First-principles data

Fe₂CoNi in Fm-3m, no. 225 was studied in r²SCAN, where its E_form equals -0.08 eV/atom.